{"compound": "amorphous In-Ga-Zn oxide (In:Ga:Zn = 2:1:2)", "system": "O atom (bonded to 2 In and 2 Zn at 2.04 to 2.13 Å), defect-free, quenched sample 5", "method": "LAK on r2SCAN geometries", "remark": "such values missed their lab check; a learned potential made the glass", "quadrupole coupling C_Q of ¹⁷O [MHz]": -2.21}